Calculated properties

compound & space group & theory & result & measured \\
\hline
SrAlPuO6 & P-31c & r²SCAN & effective hole mass parallel to the ab plane 4.3 m₀; effective hole mass along the crystallographic c axis 1.9 m₀ & - \\
monoclinic TlCa$_{2}$AcTe$_{4}$ & P2/m, #10 & r2SCAN+rVV10 shifted to the HSE06 gap & refractive index n along [010] at λ = 589 nm 2.93; n (λ = 589 nm, E at 7° to c) 2.94; refractive index n for 589 nm light polarised nearly normal to the b–c plane 3.00 & - \\
monoclinic CaAgSn$_{2}$S$_{4}$ & P2/m, #10 & r²SCAN & formation energy per atom -0.8 eV atom⁻¹ & - \\
trigonal Cs$_{3}$Mg$_{2}$HgF$_{9}$ & P$\bar{3}$m1, #164 & r2SCAN shifted to the HSE06 gap & n$_{∞}$ 1.58; high-frequency relative permittivity 2.49; index of refraction at 589 nm 1.59; long-wavelength birefringence 0.001; optical birefringence at 589 nm 0.001; Abbe coefficient 68 & - \\
rhombohedral Na$_{2}$CaHgF$_{6}$ & R3, #146 & r²SCAN & zz component of the Ca electric-field-gradient tensor in its principal axis system 1.22 ×10²¹ V/m²; (V$_{xx}$ − V$_{yy}$)/V$_{zz}$ at the Ca site 0.00; magnitude of the Ca quadrupole coupling constant 1.20 MHz; position of the highest-frequency peak in the calcium NQR spectrum 0.257 MHz & - \\
orthorhombic CaYAg$_{10}$ & Pmmm, #47 & r²SCAN & reflectivity at 450 nm 61 %; reflectivity at 550 nm 77 %; reflectivity at 633 nm 81 %; reflectivity at 650 nm 81 % & - \\
orthorhombic RbPdPaS$_{3}$ & Cmcm, #63 & r2SCAN+rVV10 & zz component of the Rb electric-field-gradient tensor in its principal axis system 2.89 ×10²¹ V/m²; (V$_{xx}$ − V$_{yy}$)/V$_{zz}$ at the Rb site 0.66; magnitude of the Rb quadrupole coupling constant 9.32 MHz; position of the highest-frequency peak in the rubidium NQR spectrum 4.98 MHz & - \\
tetragonal YPt$_{2}$GaSi & P4/nmm, #129 & r²SCAN & theoretical fundamental gap including spin–orbit effects 0.00 eV & - \\
inverse perovskite La$_{3}$InN & - & r2SCAN+rVV10 & shear modulus G 46.7 GPa; tensile modulus 115 GPa; Poisson coefficient 0.23; ρ$_{calc}$ 6.76 g/cm^3; bulk modulus (K) 71.6 GPa; universal anisotropy 0.02 & density = 6.821 g/cm³ (cubic, calculated from X-ray lattice parameter) \\
hexagonal BaLaTe$_{2}$ & P6$_{3}$/mmc, #194 & r2SCAN+rVV10 & centre of gravity of the occupied Te 5s states with respect to the Fermi energy -11.91 eV; per-atom electron population of the occupied Te(5p) states 4.8; centre of gravity of the occupied Te 5p states with respect to the Fermi energy -3.65 eV & - \\
tetragonal ordered Hf$_{0.2}$Zr$_{0.8}$N & I4/m, #87 & r²SCAN & Im ε$_{inter}$ at ħω = 0.5 eV 45; Im ε$_{inter}$ at ħω = 0.75 eV 11; Im ε$_{inter}$ at ħω = 1 eV 4.3; Im ε$_{inter}$ at ħω = 1.25 eV 2.1; Im ε$_{inter}$ at ħω = 1.5 eV 1.3; Im ε$_{inter}$ at ħω = 2 eV 0.71 & - \\
MoSi2-type Ti$_{2}$Pd & - & r²SCAN & D(E$_{F}$) 0.58 per eV per atom & - \\